First-principles data

| compound | space group | system | method | remark | result |
|---|---|---|---|---|---|
| Sn2HfRuO6 | C2/m | - | SevenNet-0 (machine-learned potential) | - | bulk modulus 105 GPa |
| dhcp Pd | P63/mmc | +3% biaxial strain in the (0001) plane | GGA-PBE | doubtful | mean Fermi velocity 2.063 10⁵ m/s |